First-principles data

Calculations on ScGa2PO7 in Cm, No. 8 with HSE06 (remark: doubtful: it includes the strain energy of another functional's geometry) yield an energy of mixing ΔE_mix (reference states: Ga3PO7 and Sc3PO7, both in space group R3m) of -5.833 meV atom⁻¹.
Calculations on Sc2GaPO7 in Cm, No. 8 with GGA-PBEsol (remark: doubtful: it includes the strain energy of another functional's geometry) yield an energy of mixing ΔE_mix (reference states: Ga3PO7 and Sc3PO7, both in space group R3m) of -18.96 meV atom⁻¹.